With r2SCAN, we obtain for CsDyMo2O8 in P2/c a phonon free energy Fph(50 K) of 66 meV atom⁻¹, a phonon free energy Fph(100 K) of 62 meV atom⁻¹, a phonon free energy Fph(200 K) of 49 meV atom⁻¹, a phonon free energy Fph(298 K) of 27 meV atom⁻¹, a phonon free energy Fph(600 K) of -75 meV atom⁻¹ and a phonon free energy Fph(1000 K) of -265 meV atom⁻¹.